First-principles data

Task: estimate the hybrid DFT (HSE06) result for the (11-20) surface of CoNi2Cu [R-3m] (7.4 Å film) (remark: doubtful: the run may have ended in a false, metastable or unconverged electronic or spin state).
Answer: magnetic moment 0.96 μB/atom

Q: What does hybrid DFT (HSE06) give for a (001)-oriented SC16 gallium(III) arsenide surface [No. 205] (thickness t = 3.5 Å)?
A: The ionisation energy is 5.91 eV.
In experiments on GaAs (F-43m), the ionisation energy is 5.4 eV ((001) face, c(2x8) reconstruction, corrected value, ultraviolet photoemission).

Task: estimate the DFT-PBEsol result for silicon replacing copper (Si_Cu) in kusachiite (copper bismuthate) (on 1 of 4 sublattice sites) (remark: not the ground state).
Answer: DOS within ~0.4 eV of EF 0.193 states/eV per atom, spin polarisation in the vicinity of the Fermi level -36.35 %, M_tot per cell 0.999 μ_B and largest on-site spin moment 0.387 μ_B

Q: What does DFT (r2SCAN) give for niobium replacing lanthanum (Nb_La) in orthorhombic La2Cu2O5 [No. 55] (on 1 of 8 sublattice sites)?
A: The a is 5.568 Å, the lattice constant b is 10.70 Å, the c lattice constant is 3.810 Å and the change in cell volume per atom is 2.020 %.

Q: What does DFT-PBEsol give for a neutral vacancy on the silicon sublattice (V_Si) (site 3 of 5) in monoclinic Ge5Si7 [No. 3] (48-atom host supercell, Ge-rich regime)?
A: The E_f is 2.81 eV.

Task: estimate the SevenNet-l3i5 (machine-learned potential) result for monoclinic Y6AsSb5 [No. 12].
Answer: modulus of rigidity (Hill average) 29.28 GPa, E_VRH 75.94 GPa, ν (Hill average) 0.297, polycrystalline longitudinal elastic wave velocity vl 4.188 km/s, polycrystalline transverse sound velocity 2.250 km/s and Debye temperature from elastic wave velocities 243.1 K

Task: estimate the DFT-PBEsol result for rhodium replacing tin (Rh_Sn) in ilmenite cadmium metastannate [No. 148] (on 1 of 8 sublattice sites).
Answer: ΔE_sub 3.42 eV

Task: estimate the r²SCAN+SOC result for Zr substituting for Pd in B2 PdCu [Pm-3m] (1 in 16).
Answer: DOS within ~0.4 eV of EF 0.401 states/eV per atom